First-principles data

rhombohedral barium zirconate in #148 / DFT-HSE06 / average electron effective mass: 0.50 m_0
K2CdSnS4 in I-4 / DFT-r2SCAN / average electron effective mass: 0.37 m_0
monoclinic ordered In₀.₂₅Al₀.₇₅As₀.₅Sb₀.₅ in #8 / PBEsol+D3(BJ) / average electron effective mass: 0.09 m_0
rhombohedral ZrAg₃NaSe₃S in #160 / GAM / average electron effective mass: 0.32 m_0
rhombohedral Mg₈N₄HF₃ in #166 / DFT-r2SCAN / average electron effective mass: 1.34 m_0
rhombohedral Pt₂HfS₆ in #148 / vdW-DF3-opt1 / average electron effective mass: 1.02 m_0
monoclinic ordered Cd₀.₄Hg₀.₄Zn₀.₂S in #8 / DFT-r2SCAN / average electron effective mass: 0.11 m_0
monoclinic ordered Ta₀.₇₅Nb₀.₂₅NO in #5 / DFT-r2SCAN / average electron effective mass: 0.41 m_0